First-principles data

[DFT (PBEsol)] (0001) corundum-type In₂S₃ surface, 8.8 Å film: ionization potential = 6.84 eV